First-principles data

We ran HSE06 on the La<sub>2</sub>AsSe (110) surface (space group P4/mmm, tetragonal) (15.2 Å thick layer) (remark: doubtful: it includes the strain energy of another functional's geometry) and found that its surface formation energy is 0.56 J/m².

When the Sc<sub>6</sub>PdSi<sub>2</sub> (10-10) surface (space group P-62m, hexagonal) (12.6 Å thick layer) is calculated with PBEsol, the surface formation energy is 1.34 J/m².

We ran PBEsol on the ordered ZnS<sub>0.25</sub>Se<sub>0.75</sub> (010) surface (space group Cm, monoclinic) (5.9 Å thick layer) and found that its surface formation energy is 0.46 J/m².

When the (100) surface of KNa2P (space group Pmmn) (4.9 Å film) is calculated with HSE06, the surface formation energy is 0.35 J/m².

When the ZrW<sub>4</sub>Mo<sub>5</sub> (101) surface (space group P4/mmm, tetragonal) (6.2 Å thick layer) is calculated with HSE06 (remark: doubtful: it includes the strain energy of another functional's geometry), the surface formation energy is 3.62 J/m².

We ran r²SCAN on the TlSe-type TlS (101) surface (5.1 Å thick layer) and found that its surface formation energy is 0.23 J/m².

When the MnCo<sub>5</sub> (101) surface (space group P4/mmm, tetragonal) (11.9 Å thick layer) is calculated with PBEsol (remark: doubtful), the surface formation energy is 3.04 J/m².

We ran r²SCAN+D3(BJ) on the (010) surface of Ti3Sn (space group Cmcm) (5.2 Å film) and found that its surface formation energy is 2.04 J/m².

When the Y<sub>2</sub>AuP<sub>2</sub>O (110) surface (space group C2/m, monoclinic) (3.8 Å thick layer) is calculated with r²SCAN, the surface formation energy is 0.97 J/m².

We ran vdW-DF-cx on the MgYNi<sub>2</sub>Si<sub>2</sub> (10-10) surface (space group P-3m1, trigonal) (10.5 Å thick layer) (remark: doubtful: it includes the strain energy of another functional's geometry) and found that its surface formation energy is 2.38 J/m².

We ran optB86b-vdW on the Zn<sub>4</sub>Ga<sub>5</sub>Al<sub>2</sub> (100) surface (space group C2/m, monoclinic) (10.4 Å thick layer) (remark: doubtful: it includes the strain energy of another functional's geometry) and found that its surface formation energy is 0.63 J/m².

We ran PBEsol on the D019 TiCo<sub>3</sub> (10-10) surface (8.7 Å thick layer) and found that its surface formation energy is 2.63 J/m².

We ran PET-MAD-S 1.6 (machine-learned potential) on the Nb<sub>5</sub>Ir<sub>4</sub>Rh (101) surface (space group P4/mmm, tetragonal) (11.2 Å thick layer) and found that its surface formation energy is 2.91 J/m².

When the (110) surface of CaIrO3 (space group Cmcm) (6.0 Å film) is calculated with HSE06 (remark: doubtful: it includes the strain energy of another functional's geometry), the surface formation energy is 1.39 J/m².

When the Ag<sub>2</sub>CuInSe<sub>4</sub> (100) surface (space group I-42m, tetragonal) (3.6 Å thick layer) is calculated with PBEsol, the surface formation energy is 0.24 J/m².

We ran SevenNet-0 (machine-learned potential) on the Sc<sub>3</sub>O (11-20) surface (space group P6<sub>3</sub>22, hexagonal) (8.4 Å thick layer) and found that its surface formation energy is 0.84 J/m².

We ran r²SCAN+SOC on the IrB (100) surface (space group P4/nmm, tetragonal) (8.5 Å thick layer) and found that its surface formation energy is 2.45 J/m².

When the BaAu<sub>2</sub>VSe<sub>4</sub> (010) surface (space group I222, orthorhombic) (7.8 Å thick layer) is calculated with SevenNet-l3i5 (machine-learned potential), the surface formation energy is 0.03 J/m².

We ran r²SCAN on the Au<sub>2</sub>Al (110) surface (space group Fm-3m, cubic) (17.0 Å thick layer) and found that its surface formation energy is 0.93 J/m².

We ran HSE06 on the (101) surface of CaFe2Si2 (space group I4/mmm) (3.6 Å film) (remark: doubtful: it includes the strain energy of another functional's geometry) and found that its surface formation energy is 1.52 J/m².

We ran PBEsol on the (100) surface of SrCa2Zn2 (space group I4/mmm) (9.8 Å film) and found that its surface formation energy is 0.52 J/m².

We ran optB88-vdW on the Zr<sub>2</sub>Sn (101) surface (space group I4/mcm, tetragonal) (4.4 Å thick layer) (remark: doubtful: it includes the strain energy of another functional's geometry) and found that its surface formation energy is 1.52 J/m².

We ran PBEsol on the TaRh<sub>2</sub>Al (110) surface (space group P4/mmm, tetragonal) (8.1 Å thick layer) and found that its surface formation energy is 2.65 J/m².

We ran rMS-RPBEl on the PdTeI (001) surface (space group P4<sub>2</sub>/mmc, tetragonal) (8.4 Å thick layer) (remark: doubtful: it includes the strain energy of another functional's geometry) and found that its surface formation energy is 0.09 J/m².